DFT results

Q: What does r2SCAN+rVV10 give for the (100) surface of K2AuBi (Cmcm) (ending in K over AuBi)?
A: The unoccupied surface-state position below the conduction band edge is 0.23 eV and the direction-averaged surface stress (tensile positive) is 0.4 N/m.

Task: estimate the r2SCAN+rVV10 result for a C10H8CoN2S2(110) slab (C2/c, #15) (H termination above H, C, C, H, CoN, N, CH, C, S and C2S).
Answer: unoccupied surface-state position below the conduction band edge 0.81 eV and direction-averaged surface stress (tensile positive) -0.1 N/m

Q: What does DFT (r2SCAN) give for an ordered Mg0.75Zn0.25O(111) slab (P4/mmm, #123) (a half-occupied layer of ZnO termination above MgO)?
A: The unoccupied surface-state position below the conduction band edge is 1.02 eV and the direction-averaged surface stress (tensile positive) is 2.7 N/m.

Q: What does DFT (r2SCAN) give for an yttrium orthoaluminate(110) slab (Cmcm, #63) (AlO termination above Y2AlO3)?
A: The unoccupied surface-state position below the conduction band edge is 0.44 eV and the direction-averaged surface stress (tensile positive) is 1.1 N/m.

Task: estimate the DFT (r2SCAN) result for a Ba2CaWN4(001) slab (Fddd, #70) (Ba termination above Ca).
Answer: unoccupied surface-state position below the conduction band edge 0.83 eV and direction-averaged surface stress (tensile positive) 0.3 N/m

Q: What does DFT (r2SCAN) give for the (10-11) surface of DyZnPO (R-3m) (ending in Zn over P and O) (remark: 4f levels left out)?
A: The unoccupied surface-state position below the conduction band edge is 1.05 eV and the direction-averaged surface stress (tensile positive) is 0.3 N/m.

Q: What does DFT (r2SCAN) give for the (31-2) surface of Mg4ZnO5 (C2/m) (ending in Mg4ZnO5 over Mg4ZnO5)?
A: The unoccupied surface-state position below the conduction band edge is 0.68 eV and the direction-averaged surface stress (tensile positive) is 3.6 N/m.

Q: What does DFT (r2SCAN) give for a W11MoO36(001) slab (Pmmm, #47) (a half-occupied layer of O termination above MoO and, on the other side, a half-occupied layer of O termination above O, W2O2, O, 2 O, WO, 2 O, O, W2O2, O, 2 O, WO, 2 O, O, W2O2, O, 2 O and WO)?
A: The unoccupied surface-state position below the conduction band edge is 0.15 eV and the mean surface stress (f_xx + f_yy)/2 (tension positive) is 2.0 N/m.

Q: What does DFT (r2SCAN) give for an yttrium borate(110) slab (Cmcm, #63) (O termination above B and Y2BO5)?
A: The unoccupied surface-state position below the conduction band edge is 0.28 eV and the direction-averaged surface stress (tensile positive) is 0.6 N/m.

Task: estimate the DFT (r2SCAN) result for a LaSi3N5(010) slab (P212121, #19) (La termination above N, Si and N).
Answer: unoccupied surface-state position below the conduction band edge 1.45 eV and direction-averaged surface stress (tensile positive) -1.6 N/m

Q: What does r2SCAN+U give for the (100) surface of La3VO6 (Cmc21) (ending in half a plane of O over La, half a plane of O and LaVO2)?
A: The unoccupied surface-state position below the conduction band edge is 0.23 eV and the direction-averaged surface stress (tensile positive) is 0.3 N/m.

Task: estimate the DFT (r2SCAN) result for the (110) surface of Li2AgSb (F-43m) (ending in Li2AgSb over Li2AgSb).
Answer: unoccupied surface-state position below the conduction band edge 0.13 eV and direction-averaged surface stress (tensile positive) 0.3 N/m

Task: estimate the DFT (r2SCAN) result for the (111) surface of Ba2YNbO6 (Fm-3m) (ending in half a plane of Y over BaO3).
Answer: unoccupied surface-state position below the conduction band edge 1.46 eV and direction-averaged surface stress (tensile positive) 0.3 N/m

Q: What does DFT (r2SCAN) give for a Sr4PtO6(01-12) slab (R-3c, #167) (a half-occupied layer of Sr termination above O)?
A: The unoccupied surface-state position below the conduction band edge is 1.56 eV and the direction-averaged surface stress (tensile positive) is 1.3 N/m.

Q: What does DFT (r2SCAN) give for a Ba2V3O9(001) slab (P21, #4) (O termination above BaO)?
A: The unoccupied surface-state position below the conduction band edge is 0.10 eV and the direction-averaged surface stress (tensile positive) is 0.7 N/m.

Q: What does r2SCAN+U give for the (101) surface of MgFeCrO4 (Imma) (ending in half a plane of Fe over Mg)?
A: The unoccupied surface-state position below the conduction band edge is 0.98 eV and the direction-averaged surface stress (tensile positive) is -1.1 N/m.

Task: estimate the DFT (r2SCAN) result for a Sr5Ge2N6(110) slab (C2/c, #15) (N termination above Sr, GeN, Sr, N and Sr).
Answer: unoccupied surface-state position below the conduction band edge 0.66 eV and direction-averaged surface stress (tensile positive) -0.3 N/m

Task: estimate the DFT (r2SCAN) result for a Cu3NbSeS3(11-20) slab (R3m, #160) (a half-occupied layer of Cu2S2 termination above CuNbSeS).
Answer: unoccupied surface-state position below the conduction band edge 0.16 eV and direction-averaged surface stress (tensile positive) 0.0 N/m

Task: estimate the r2SCAN+U result for the (001) surface plane of ferrobustamite (Ca5FeSi6O18) (Si termination above 2 O).
Answer: unoccupied surface-state position below the conduction band edge 0.11 eV and direction-averaged surface stress (tensile positive) 0.1 N/m

Task: estimate the r2SCAN+U result for a Mg2VO3(10-12) slab (P-3m1, #164) (Mg2VO3 termination above Mg2VO3).
Answer: unoccupied surface-state position below the conduction band edge 1.44 eV and direction-averaged surface stress (tensile positive) 3.1 N/m

Task: estimate the DFT (r2SCAN) result for a Sr2VN3(021) slab (C2/c, #15) (Sr termination above N, Sr (out of SrN), N (out of SrN), V, N and SrN).
Answer: unoccupied surface-state position below the conduction band edge 0.29 eV and direction-averaged surface stress (tensile positive) 0.8 N/m

Q: What does DFT (r2SCAN) give for a CaNb2O4(010) slab (Pbcm, #57) (Ca termination above 4 O)?
A: The unoccupied surface-state position below the conduction band edge is 1.56 eV and the direction-averaged surface stress (tensile positive) is -0.6 N/m.

Task: estimate the DFT (r2SCAN) result for a CuAu-ordered GaAs0.5P0.5(112) slab (P-4m2, #115) (Ga2AsP termination above Ga2AsP).
Answer: unoccupied surface-state position below the conduction band edge 0.33 eV and direction-averaged surface stress (tensile positive) 0.6 N/m

Q: What does DFT (r2SCAN) give for an Y2Cu2O5(010) slab (Pnma, #62) (Y termination above 2 O)?
A: The unoccupied surface-state position below the conduction band edge is 0.54 eV and the direction-averaged surface stress (tensile positive) is 2.7 N/m.

Q: What does DFT (r2SCAN) give for a Sr6Si2O(010) slab (P21/c, #14) (Sr termination above Sr and Si)?
A: The unoccupied surface-state position below the conduction band edge is 0.32 eV and the direction-averaged surface stress (tensile positive) is 0.8 N/m.

Q: What does DFT (r2SCAN) give for the (0001) surface of ZnFeIrO6 (P-31c) (ending in half a plane of Zn over 3 O)?
A: The unoccupied surface-state position below the conduction band edge is 0.12 eV and the direction-averaged surface stress (tensile positive) is -2.2 N/m.

Q: What does DFT (r2SCAN) give for a magnesium metaphosphate(110) slab (C2/c, #15) (O termination above MgO)?
A: The unoccupied surface-state position below the conduction band edge is 0.35 eV and the direction-averaged surface stress (tensile positive) is 1.8 N/m.

Q: What does DFT (r2SCAN) give for a strontium magnesium tungstate(111) slab (Fm-3m, #225) (a half-occupied layer of Mg termination above SrO3)?
A: The unoccupied surface-state position below the conduction band edge is 0.24 eV and the direction-averaged surface stress (tensile positive) is -0.8 N/m.

Task: estimate the r2SCAN+U result for a beta-BaV2(P2O7)2(001) slab (O termination above PO).
Answer: unoccupied surface-state position below the conduction band edge 0.20 eV and direction-averaged surface stress (tensile positive) 1.0 N/m

Task: estimate the r2SCAN+U result for the (10-10) surface of SrMgCoF6 (P-31c) (ending in Co (out of MgCo) over half a plane of F, half a plane of F, Mg (out of MgCo) and Sr2F4).
Answer: unoccupied surface-state position below the conduction band edge 0.87 eV and direction-averaged surface stress (tensile positive) 0.0 N/m

Q: What does r2SCAN+rVV10 give for a Cs6GaSb3(10-1) slab (P21/m, #11) (Cs termination above 2 Cs, Sb, Cs and 2 Sb)?
A: The unoccupied surface-state position below the conduction band edge is 0.26 eV and the direction-averaged surface stress (tensile positive) is 0.3 N/m.

Q: What does DFT (r2SCAN) give for a CuAuF5(011) slab (P-1, #2) (F termination above F and CuAuF)?
A: The unoccupied surface-state position below the conduction band edge is 0.14 eV and the direction-averaged surface stress (tensile positive) is 0.8 N/m.